First-principles data

1. CuNbOCl4 in No. 5: r2SCAN+rVV10 calculated least direct gap 0.72 eV
2. rhombohedral AgBiSe2: DFT-HSE06 calculated least direct gap 1.37 eV
3. Al(SeH)Se in No. 6: DFT-HSE06 calculated least direct gap 4.04 eV
4. CsKCu2O2 in No. 38: r2SCAN+rVV10 calculated least direct gap 1.22 eV